HfO2 (space group Pca21), Al on Hf's site next to N on O's site, charge +3, spin 1/2, on the O site with 3 Hf at a mean 2.10 Å, about C1 symmetry, nucleus: Hf with 7 O at 2.09 to 2.25 Å, 3.17 Å from the atom with the most spin by HSE (remark: the electron may be partly the host's own) => spin density integrated over the atom's Voronoi cell 0.004 electrons, spin-up minus spin-down p occupation in the atom's PAW sphere 0.001 electrons, d contribution to the site's PAW-sphere spin magnetisation 0.004 electrons